LiTaNb2N4 (Pmma), (011) surface; r²SCAN; vacuum work function 3.6 eV
TiCrMnC (P4/nmm), (110)-oriented surface; r²SCAN; vacuum work function 4.5 eV